Simulation summary

LiMgMn₂GeAs (P4/nmm, tetragonal); r2SCAN; formation enthalpy: -0.48 eV atom⁻¹
NiHf₂S₄ (Cm, monoclinic); r2SCAN; V/N: 19.0 Å³/atom
TiNb₃V₇Mo (P3m1, trigonal); r2SCAN; crystallographic density Dx: 7.09 g/cc; decomposition energy (negative if stable): 6 meV atom⁻¹; atomisation energy per atom: 5.23 eV atom⁻¹; electronic density of states at the Fermi level N(EF): 0.92 per eV per atom
Mn₅FeAs₂Se₂ (P4mm, tetragonal); r2SCAN; crystallographic density Dx: 5.64 g/cc; decomposition energy (negative if stable): 166 meV atom⁻¹; atomisation energy per atom: 3.59 eV atom⁻¹; electronic density of states at the Fermi level N(EF): 0.31 per eV per atom
SrCaTaN₃ (Cc, monoclinic); r2SCANh; formation enthalpy: -1.41 eV atom⁻¹
GaHf₂(CN₂)N₃ (P6̄m2, hexagonal); r2SCAN; magnetization M: 0.00 μ_B/atom
ZnCoS₂ (P4̄m2, tetragonal); PBEsol; formation enthalpy: -0.48 eV atom⁻¹
DyCuZnGa₂ (I4mm, tetragonal); PBEsol; shear modulus μ: 43 GPa; elastic modulus (E): 112 GPa